First-principles data

LaFeO3 (Imma) was studied in DFT-LDA (remark: doubtful: it includes the strain energy of another functional's geometry), where its relative total energy (P4/mbm phase taken as zero) equals 6.230 meV/atom.